Calculated properties

| compound | case | theory | remark | net Al loading per cycle at T = 200 °C [atoms/nm²] | net Cu loading per cycle at T = 200 °C [atoms/nm²] | net Al loading per cycle at T = 300 °C [atoms/nm²] | net Cu loading per cycle at T = 300 °C [atoms/nm²] |
|---|---|---|---|---|---|---|---|
| thermal ALD of CuAl on Al/Cu-terminated η2-CuAl(001) (axes b < c < a) from [CuCl]3, then Al(CH3CH(CH2)CH3)3 | doses: 10 Pa for 2 s then 100 Pa for 10 s, with 5 s purges | a mean-field microkinetic model on rev-vdW-DF2 (worse than guessing on published processes) | this model missed its lab check; growth may be false or begin too cold, as the functionals may put it too far downhill; growth from the precursor alone may be false; saturation is unsure, as dense layers rebuild the surface; unlimited, CVD-like growth from an endless supply of gas, off the film's composition; the amount may depend on the film's assumed reach; the co-reactant alone keeps depositing its own metal | 32000 | 80 | 1.4e+06 | 80 |